Simulation summary

| crystal | system | theory | remark | standard redox potential (vs. SHE) [V] |
|---|---|---|---|---|
| half-reaction [NiF4(H2O)2]⁻(aq) + e⁻ ⇌ [NiF4(H2O)2]²⁻(aq) | - | PBE0-D3(BJ)/SMD//B3LYP-D4 with 12 explicit outer waters | the method's mean absolute error on like measurements is 0.19 V; a species may have a lower form | 2.34 |
| one-electron reduction of aqueous [Mn(NH3)5(H2O)]³⁺ to [Mn(NH3)5(H2O)]²⁺ | - | PBE0-D3(BJ)/SMD//B3LYP-D4 with no outer waters and a literature proton hydration energy | the same calculation in ωB97M-V/SMD missed its lab check; the method's mean absolute error on like measurements is 0.38 V | 0.96 |
| reduction [Cu(C6H5O)(H2O)5]⁺ + e⁻ = [Cu(C6H5O)(H2O)] + 4 H2O in aqueous solution | ligand, in any protonation state: phenolate | LC-ωPBE-D3(BJ)/SMD//B3LYP-D4 with no outer waters and a literature proton hydration energy | the same calculation in ωB97M-V/SMD missed its lab check; the method's mean absolute error on like measurements is 0.44 V | 0.78 |
| aqueous half-reaction [Co(C10H12N2O8)]⁻ + H2O + e⁻ ⇌ [Co(C10H12N2O8)(H2O)]²⁻ | ligand, in any protonation state: ethylenediaminetetraacetate | LC-ωPBE-D3(BJ)/SMD//B3LYP-D4 with no outer waters and a literature proton hydration energy | the same calculation in ωB97M-V/SMD missed its lab check; the method's mean absolute error on like measurements is 0.44 V | -0.01 |